Calculated properties

Pt(CH3)(CO)_ads on platinum (111)
functional: RPBE//rev-vdW-DF2
remark: the same calculation in rev-vdW-DF2 missed its lab check
energy of formation from Pt(s), CH4(g), H2O(g) and H2(g): 2.56 eV

interstitial H near the interface of SiO2 on Si(001) under 1.5% biaxial tension, 8.2 Å into the Si from interface 1, bonded to 2 Si at charge +1, bonded to 1 Si at charge -1, Fermi level at the VBM of Si, against H2 molecules
functional: r2SCAN
remark: one site in one model; not checked against measurements
formation energy of the +1 charge state: 1.08 eV
formation energy of the 0 charge state: 1.49 eV
formation energy of the -1 charge state: 2.01 eV

CH3C(O)CHC(CH2)O adsorbed on Si-precovered Ru(0001) with 15.7 Si atoms per nm², 1.59 nm² surface supercell
functional: optB88-vdW//rev-vdW-DF2
remark: the same calculation in rev-vdW-DF2 missed its lab check on clean surfaces; the search may have missed a lower arrangement of the layer
formation energy (gas-phase references: CH4, H2O, H2): 3.17 eV

one F atom replacing one O atom in amorphous In-Ga-Zn oxide (In:Ga:Zn atomic ratio 5:1:6), O site coordinated by one Ga (1.90 Å), two Zn (1.97, 2.12 Å) and one In (2.11 Å) in the pristine host, Fermi level at CBM, relative to ½F2 and ½O2
functional: r2SCAN
remark: a learned potential made the glass; not checked against measurements; one site in one model; in a larger cell the conduction band may take its electrons; includes a lasting rearrangement of the glass
energy required to form the defect in charge state -1: 1.21 eV

Ni(CH3NC(CH3)NCH2) adsorbed on Ni-terminated δ-Ni2Si(100) (axes b < a < c)
functional: rev-vdW-DF2
remark: this method missed its lab check
energy of formation from Ni(s), CH4(g), NH3(g) and H2(g): 3.41 eV

holes self-trapped as a peroxide in the +2 charge state in amorphous indium zinc oxide (In:Zn atomic ratio 1:5), on atoms within a few Å of an O site at the top of the valence band, originally bonded to Zn at 1.90 Å, Zn at 1.98 Å, Zn at 1.98 Å, Zn at 2.18 Å, Zn at 2.29 Å, Fermi level at the conduction band minimum, against the perfect film
functional: DD-PBE0
remark: a learned potential made the glass; not checked against measurements, and a related check on crystals missed; one site in one model
energy required to form the defect in charge state +2: 3.35 eV

O at an interstitial site in a-InGaZnO4, at a site where it rests at charge 0 as a peroxide ion, with O bonded to Zn at 1.97 Å, Zn at 2.02 Å, In at 2.52 Å, and O bonded to Ga at 1.92 Å, In at 2.23 Å, Fermi level at the conduction band minimum, against ½O2
functional: HSE06 (relaxed in HSE06)
remark: a learned potential made the glass; not checked against measurements, and a related check on crystals missed; one site in one model; a lower form of another sort isn't counted
energy required to form the defect in charge state -1: 0.58 eV

interstitial O near the interface of amorphous Al2O3 on amorphous InGaZnO4, 0.5 Å into the amorphous InGaZnO4 from interface 1, bonded to 1 O at charge +2, bonded to 2 Ga + 1 Zn at charge -2, Fermi level at the VBM of amorphous InGaZnO4, against O2 molecules
functional: r2SCAN
remark: one site in one model; includes a wider rearrangement of the stack; the defect moves or rebonds away from this site; not converged with the cell's size; not checked against measurements
formation energy of the -2 charge state: 2.14 eV

one Cl atom replacing one O atom in amorphous In-Ga-Zn oxide (In:Ga:Zn atomic ratio 2:2:1), O site originally coordinated by two Ga (1.83, 1.87 Å) and one In (2.19 Å), Fermi level at the CBM, referenced to ½Cl2 and ½O2
functional: r2SCAN
remark: a learned potential made the glass; not checked against measurements; one site in one model; in a larger cell the conduction band may take its electrons
energy required to form the defect in charge state -1: 3.58 eV

SiH3SiH2 adsorbed on Si-precovered Rh(111) with 9.9 Si atoms per nm², 1.01 nm² surface supercell
functional: r²SCAN+rVV10//rev-vdW-DF2
remark: the same calculation in rev-vdW-DF2 missed its lab check on clean surfaces; the slab's lower magnetic state isn't used
formation energy referenced to gas-phase SiH4 and H2: -1.03 eV

Co(tmeda)(CH3)Cl adsorbed on Co(0001), tmeda: tetramethylethylenediamine
functional: rev-vdW-DF2
remark: this method missed its lab check; some starts fell apart, so it may be short-lived
formation energy relative to Co(s), CH4(g), NH3(g), HCl(g) and H2(g): 5.25 eV

Hf(NH)I3 adsorbed on the Hf/N-terminated HfN(100) surface
functional: optB88-vdW//rev-vdW-DF2
remark: the same calculation in rev-vdW-DF2 missed its lab check; the program warned about an electronic state
energy of formation from Hf(s), HI(g), NH3(g) and H2(g): -9.51 eV

interstitial O in amorphous Ga-Zn oxide (Ga:Zn = 1:2), at a site where it rests at charge 0 as a peroxide ion, with O bonded to Ga at 1.90 Å, Zn at 2.08 Å, and O bonded to Zn at 1.92 Å, Zn at 1.98 Å, Fermi level at the conduction band minimum, against ½O2
functional: DD-PBE0
remark: a learned potential made the glass; not checked against measurements, and a related check on crystals missed; a single hole may be bound too weakly; one site in one model; a lower form of another sort isn't counted
energy required to form the defect in charge state -1: -0.59 eV

Al(CH3CH(CH2)CH3)3Cl adsorbed on the Al/Rh-terminated RhAl(110) surface
functional: r²SCAN+rVV10//rev-vdW-DF2
remark: the same calculation in rev-vdW-DF2 missed its lab check
energy of formation from Al(s), CH4(g), HCl(g) and H2(g): 5.75 eV

one N atom replacing one O atom in amorphous In-Ga-Zn oxide (In:Ga:Zn atomic ratio 2:3:1), in place of O that was bonded to Ga at 1.88 and 2.02 Å, Zn at 2.12 Å and In at 2.22 Å, Fermi energy at the conduction band edge, with respect to ½N2 and ½O2
functional: HISS
remark: a learned potential made the glass; not checked against measurements, and a related check on crystals missed; a single hole may be bound too weakly; one site in one model
energy required to form the defect in charge state 0: 4.82 eV

CCCH2CHCHCHCHCH ring adsorbed on Al/Ir-terminated IrAl(110)
functional: r²SCAN+rVV10//rev-vdW-DF2
remark: the same calculation in rev-vdW-DF2 missed its lab check
formation energy referenced to gas-phase CH4 and H2: 9.17 eV

NH2N_ads on molybdenum (321)
functional: RPBE//rev-vdW-DF2
remark: the same calculation in rev-vdW-DF2 missed its lab check
formation energy referenced to gas-phase NH3 and H2: 0.62 eV

Cl at an interstitial site in a-In2O3, where the charge -1 state is a chloride ion with Cl bound to one In at 2.56 Å and another at 2.97 Å, Fermi energy at the conduction band edge, relative to half a Cl2 molecule
functional: r2SCAN
remark: a learned potential made the glass; not checked against measurements; one site in one model
energy required to form the defect in charge state -1: -0.49 eV

OSiO on the Si-terminated (111) surface of NiSi2
functional: RPBE//rev-vdW-DF2
remark: the same calculation in rev-vdW-DF2 missed its lab check
formation energy (gas-phase references: H2O, SiH4, H2): -1.91 eV

O_i defect in amorphous Ga-Zn oxide, cation ratio Ga:Zn = 5:1, at a site where it rests at charge 0 as a peroxide ion, with O bonded to Ga at 1.84 Å, and O bonded to Ga at 1.87 Å, Ga at 1.93 Å, Fermi level at the conduction band minimum, against ½O2
functional: HSE06
remark: a learned potential made the glass; not checked against measurements, and a related check on crystals missed; a single hole may be bound too weakly; one site in one model; a lower form of another sort isn't counted
energy required to form the defect in charge state -1: 0.09 eV

O_i defect in amorphous In-Ga oxide, cation ratio In:Ga = 1:2, site geometry at q = 0: peroxide, O(1)–Ga 1.90, 2.05 Å, O(2)–Ga 1.97, 2.01 Å, EF = EC, ½O2 reference
functional: HSE06 (relaxed in HSE06)
remark: a learned potential made the glass; not checked against measurements, and a related check on crystals missed; one site in one model
energy required to form the defect in charge state -1: 0.38 eV
energy required to form the defect in charge state -2: -1.49 eV

Ti(HN(CH3)2)(N(CH3)2)(NH2) adsorbed on N/Ti-terminated TiN(100)
functional: rev-vdW-DF2
remark: this method missed its lab check
energy of formation from Ti(s), CH4(g), NH3(g) and H2(g): 0.83 eV

Ta(NH3)Br2 adsorbed on (10-11)-oriented ε-TaN terminated by nitrogen atoms
functional: RPBE//rev-vdW-DF2
remark: the same calculation in rev-vdW-DF2 missed its lab check; some starts fell apart, so it may be short-lived
energy of formation from Ta(s), HBr(g), NH3(g) and H2(g): -3.62 eV

Co(CH3C(O)CHC(CH2)O) adsorbed on Co/Si-terminated CoSi(100)
functional: RPBE//rev-vdW-DF2
remark: the same calculation in rev-vdW-DF2 missed its lab check
energy of formation from Co(s), CH4(g), H2O(g) and H2(g): 6.72 eV